Simulation summary

orthorhombic Y3CoO6 [Cmc2_1, no. 36] / r²SCAN+rVV10 / calculated density 5.33 g/cm^3 / energy relative to competing phases 38 meV/atom / E_coh per atom 6.74 eV per atom
Fe11Co5 [P4/mmm], neutral Fe vacancy / DFT (r2SCAN) / net magnetic moment of the vacancy supercell relative to the pristine supercell -1.82 Bohr magnetons
tetragonal Sr5Au2O8 [I4/mmm, no. 139] / hybrid DFT (HSE06) / calculated minimum direct band gap 2.98 eV / calculated band gap in the presence of spin-orbit coupling 2.96 eV
orthorhombic La3Co [Pnma, no. 62], F in an interstitial position / DFT (r2SCAN) / Eb of one added F atom 5.65 eV / partial atomic volume of a single added F atom 3.4 Å3 / change in total magnetization of the cell upon insertion of one F atom 0.58 Bohr magnetons
cubic Cd3ZnTe4 [P-43m, no. 215] / DD-r²SCANH with spin-orbit coupling / offset of the lowest direct gap above the band gap computed with DD-r²SCANH 0.00 eV
hexagonal Mo2SeS3 [P6_3/mmc, no. 194] / DFT (r2SCAN) / high-frequency dielectric constant ε∞ (r2SCAN) 12.01
triclinic In11Sb3O24 [P1, no. 1], neutral O-site vacancy / DFT (r2SCAN) / net magnetic moment of the vacancy supercell relative to the pristine supercell 0.00 Bohr magnetons
monoclinic CaSc2Se4 [P2/m, no. 10] / HSEsol / cell volume per atom 25 A^3/atom
hexagonal TiMnAs [P-62m, no. 189] / r²SCAN+rVV10 / calculated bandgap 0.0 eV
orthorhombic HgGeS [Pmmn, no. 59] / r²SCAN+rVV10 / ΔEf -0.1 eV per atom
orthorhombic Dy2Au3Ga5 [Ibam, no. 72] / DFT (r2SCAN) / cell volume per atom 19 A^3/atom
monoclinic Ag2HgGeTe2S2 [C2, no. 5], B dopant on a Ge site / the study of a defect (r²SCAN+rVV10, against HSE06's band edges) / defect formation energy E_f (EF at midgap, most favorable chemical potentials) 0.94 eV